Computed values

In5NiLa3 (P31m), neutral missing In atom (v_In) (9-fold site), 27-atom cell by rVV10 => electronic DOS in a window of about ±0.4 eV centered on the Fermi energy 0.644 states/eV per atom
Ta4Zr3C7 (Cm) by LDA => electronic DOS in a window of about ±0.4 eV centered on the Fermi energy 0.279 states/eV per atom
Ni4CaSb2 (P42/mnm), neutral missing Ca atom (v_Ca), 28-atom cell by SOGGA11 => electronic DOS in a window of about ±0.4 eV centered on the Fermi energy 0.883 states/eV per atom
Hf6CuZn5 (C2/m), neutral Zn vacancy (site 3 of 3), 24-atom cell by HSE03 => electronic DOS in a window of about ±0.4 eV centered on the Fermi energy 0.656 states/eV per atom
LaNi4Cu (F-43m), Co substituting for Cu, 1 in 4 by HSE06 => electronic DOS in a window of about ±0.4 eV centered on the Fermi energy 0.397 states/eV per atom, spin polarization P close to the Fermi level -59.15 %, net spin magnetic moment per cell 8.29 μ_B, largest on-site spin moment 1.932 μ_B
Ni4Co7Fe (Cm) by LDA => electronic DOS in a window of about ±0.4 eV centered on the Fermi energy 1.229 states/eV per atom, spin polarization P close to the Fermi level -44.98 %, largest on-site spin moment 2.457 μ_B
Fe15Si (Pm-3m), neutral missing Fe atom (v_Fe) (site 2 of 4), 32-atom cell by LDA => electronic DOS in a window of about ±0.4 eV centered on the Fermi energy 1.136 states/eV per atom, spin polarization P close to the Fermi level 7.46 %, net spin magnetic moment per cell 62.53 μ_B, largest on-site spin moment 2.362 μ_B
ZnAg5Sb (P4/mmm) by PBEsol => electronic DOS in a window of about ±0.4 eV centered on the Fermi energy 0.350 states/eV per atom, isotropic shear modulus μ (Hill approximation) 22.93 GPa, Hill-averaged Young's modulus 63.59 GPa, C11 104.8 GPa, C12 81.37 GPa, C13 89.80 GPa
Au2Sr2Ge3 (P21/m) by optB88-vdW => electronic DOS in a window of about ±0.4 eV centered on the Fermi energy 0.349 states/eV per atom
delta-Al3Pd2, Pd-site Cd (Cd_Pd), 1 in 18 by PBEsol => electronic DOS in a window of about ±0.4 eV centered on the Fermi energy 0.232 states/eV per atom
TaN (P-62m), Cu substituting for Ta (3-fold site), 1 in 18 by r2SCAN => electronic DOS in a window of about ±0.4 eV centered on the Fermi energy 0.192 states/eV per atom
Hf10VSnSb4 (C2) by r2SCAN => electronic DOS in a window of about ±0.4 eV centered on the Fermi energy 0.724 states/eV per atom
ordered Hf0.5Ti0.5W7 (Cmmm), neutral missing W atom (v_W) (site 5 of 6), 32-atom cell by PBEsol => electronic DOS in a window of about ±0.4 eV centered on the Fermi energy 0.600 states/eV per atom
Sr3Ni3Ga4 (R3m), neutral O interstitial, 30-atom cell by PBEsol (remark: doubtful: the average over energy may be far from the value at the Fermi level itself, and can even change the other way) => electronic DOS in a window of about ±0.4 eV centered on the Fermi energy 0.504 states/eV per atom
Co5GaBC (Imm2) by r2SCAN => electronic DOS in a window of about ±0.4 eV centered on the Fermi energy 0.613 states/eV per atom, spin polarization P close to the Fermi level -34.44 %, largest on-site spin moment 1.861 μ_B
Ga2InAl3Te6 (Cm) by r2SCAN => electronic DOS in a window of about ±0.4 eV centered on the Fermi energy 0.334 states/eV per atom, ΔE_mix vs. C2/m In2GaTe3 and C2/m Al2GaTe3 0.575 meV per atom
Heusler SnNi2Ti, Sn-site Sb (Sb_Sn), 1 in 8 by TM => electronic DOS in a window of about ±0.4 eV centered on the Fermi energy 0.615 states/eV per atom
Ti3Hf2N4 (P-3m1), Ti-site Mn (Mn_Ti) (3-fold site), 1 in 12 by r2SCAN => electronic DOS in a window of about ±0.4 eV centered on the Fermi energy 0.397 states/eV per atom, spin polarization P close to the Fermi level 0.34 %, largest on-site spin moment 3.509 μ_B
ordered Mg0.8Zn0.2In (P-1), neutral Mg self-interstitial (Mg_i), 30-atom cell by HSE06 (remark: doubtful: a label or description may not fit the structure that was computed) => electronic DOS in a window of about ±0.4 eV centered on the Fermi energy 0.329 states/eV per atom
Pt4SSe5Te2 (P3m1), As substituting for Te (site 1 of 2), 1 in 6 by HSE06+D3(BJ) => electronic DOS in a window of about ±0.4 eV centered on the Fermi energy 0.159 states/eV per atom
Ga2InAg8 (Cm) by PBEsol => electronic DOS in a window of about ±0.4 eV centered on the Fermi energy 0.280 states/eV per atom, ΔE_mix vs. C2/m Ag8In3 and C2/m Ag8Ga3 4.039 meV per atom
Ga4Zn3Mg2 (Fmmm), Ga-site In (In_Ga), 1 in 16 by HSE12s => electronic DOS in a window of about ±0.4 eV centered on the Fermi energy 0.318 states/eV per atom
Ga9Zn2Ca3 (C2/m), Ca-site Ba (Ba_Ca) (12-fold site), 1 in 6 by PBEsol => electronic DOS in a window of about ±0.4 eV centered on the Fermi energy 0.349 states/eV per atom
Mo3Hf2Ge4 (P21/c), Ge-site As (As_Ge) (next to 1 Ge, 3 Hf and 5 Mo), 1 in 16 by PBEsol => electronic DOS in a window of about ±0.4 eV centered on the Fermi energy 0.627 states/eV per atom